{"formula": "4H-SiC", "case": "Zn interstitial defect (Zn_i), neutral defect in the 4H polytype", "xc": "PBEsol", "remark": "from a small supercell, whose images affect the defect strongly", "d(Zn–Si) to the closest Si atom [angstrom]": 2.10, "spring constant for stretching between zinc and the closest silicon atom [eV/Å²]": 15.9, "2nd shortest Zn-Si interatomic distance around Zn [angstrom]": 2.26, "Zn–Si stretching force constant for the 2nd nearest Si atom [eV/Å²]": 9.5}